Simulation summary

| compound | symmetry | system | theory | remark | net spin moment of the cell [μB] | largest spin moment on one atom [μB] |
|---|---|---|---|---|---|---|
| AsGaNa | C2/m, monoclinic | neutral gallium on the arsenic site (Ga_As), 36 atoms per supercell | DFT-PBEsol | doubtful | 0.488 | 0.057 |
| BrCl5Cs2Ni | I4mm, tetragonal | tellurium at the bromine position (Te_Br), 1/4 substitution | DFT (r2SCAN) | - | 3 | 0.836 |
| MgO2 | Pa-3 | Re substituting for Mg, 1 in 8 | EV93 | doubtful: the moment doesn't fit the electron count, so bands are partly filled on this k-mesh | 0.739 | 0.580 |
| La3O3S | R-3, rhombohedral | neutral copper at an interstitial site (Cu_i), 28 atoms per supercell | OFR2 | doubtful | 0.125 | 0.008 |